Computed values

crystal, space group, system, functional, remark, result
Σ11 (441)/(-2-25)[1-10] asymmetric tilt grain boundary in diamond-cubic Si, -, -, DFT-PBEsol, "from thin grains and few k-points, so it can be tenths of an eV off", highest occupied level relative to the bulk valence band maximum -0.05 eV; lowest unoccupied state relative to the bulk CB minimum -0.05 eV
bare TiN(100), -, "tricarbonyl(2,3-dimethylbutadiene)ruthenium adsorbed on a full inhibitor layer of butanal (bound by butanal → C4H7O* + ½ H2; 5.6 per nm²), 1.78 nm² cell", r2SCAN+rVV10, -, closest H···H contact between the adsorbed molecule and the inhibitor layer 2.20 angstrom; height of the precursor Ru atom above the topmost heavy atom of the undisturbed layer 1.7 angstrom; net charge of the adsorbed molecule by Bader charge analysis 0.00 e
diffusion of the interstitial H in bulk CsCl-type NiAl, -, -, DFT (r2SCAN), not checked against measurements, energy barrier for migration 0.55 eV
Ta(CH3)3(NH3)Cl2* decomposition to Ta(CH3)2(NH3)Cl2* and CH3* over the N-terminated (10-11) facet of epsilon-TaN, -, -, r2SCAN+rVV10//rev-vdW-DF2, "the same calculation in rev-vdW-DF2 missed its lab check; the barrier may be far too high, as the path may not begin at the reactant's lowest pose", reaction barrier measured from the adsorbed reactant 0.66 eV
a-InGaZnO4 at a low density of 4.75 g/cm³, -, "In atom (bonded to 4 O; 3.33 Å from the defect) at interstitial H (charge +1; as a hydroxyl; nearest metals In at 2.8 Å, In at 2.8 Å, Ga at 2.8 Å, In at 2.9 Å and Ga at 2.9 Å)", LAK on r2SCAN geometries, "such values missed their lab check, which had only other elements; a learned potential made the glass", ¹¹⁵In quadrupolar coupling constant C_Q -109 MHz
neutral C atom interacting with a neutral W atom in vacuum, -, "state: lowest found, ratio: interaction energy / unscreened nuclear repulsion energy", scalar-relativistic r2SCAN, "not checked against measurements; lacks spin-orbit coupling, which matters here", screening function at r = 1.4 Å -0.000329; screening function at r = 1.5 Å -0.000875
adsorbed CHCCCH on Mo(110), -, -, rev-vdW-DF2, -, "shortest C-Mo distance (adsorbate C, surface Mo) 2.19 angstrom; intra-adsorbate C–H bond length 1.10 angstrom; maximum C-C bond length within the adsorbate 1.43 angstrom"
GaAs, "F-43m, No. 216", "60° perfect dislocation, Burgers vector 1/2⟨110⟩, line along ⟨110⟩, glide plane (111), core structure: glide set, with a 5/7 ring and a single period, dipole array with cores 20 Å apart", DFT (r2SCAN), not checked against measurements, "min. bond angle (As core) 83 degrees; θ_max at the As core 137 degrees; minimum relative change in atomic Voronoi volume at the As core, relative to bulk -7.4 %; max. ΔV/V_bulk of the atomic Voronoi cells at the As core 10.9 %"
gaseous PdF3, -, name: palladium trifluoride, B2GP-PLYP-D3(BJ)//ωB97X-D3(BJ), not checked against measurements; a ground state's spin is unsure, adiabatic ionization potential 12.35 eV
GaN, -, "H_i-F_i complex, charge +1, spin 1/2, about C1 symmetry, nucleus: Ga with 4 N at 1.89 to 1.94 Å, 1.89 Å from the atom with the most spin", DD-PBE0 on HSE06 geometries, "a lower, rearranged state exists; the isotropic part lacks core polarization", ⁶⁹Ga isotropic hyperfine coupling -83.5 MHz; Ga-69 dipolar hyperfine constant A_dip (A∥ = A_iso + 2A_dip) -2.11 MHz
gas-phase reaction Pt(CO)3(NMe3) → Pt(CO)2(NMe3) + CO, -, -, a collision-limit estimate on ωB97M(2)//PBE0-D3(BJ), not checked against measurements; at the collision or kT/h limit, "maximum possible log10 k∞ at 400 °C, k∞ in s⁻¹ 13.1"
amorphous In2O3 (a-In2O3), -, "In atom (bonded to 5 O; 2.60 Å from the defect) at interstitial H (charge -1; as H on metal; nearest metals In at 2.0 Å, In at 2.0 Å, In at 2.6 Å, In at 2.8 Å and In at 3.4 Å)", HSE06 on r2SCAN geometries, "such values missed their lab check, which had only other elements; a learned potential made the glass; usually not the lowest form at this charge", ¹¹⁵In quadrupolar coupling constant C_Q 82 MHz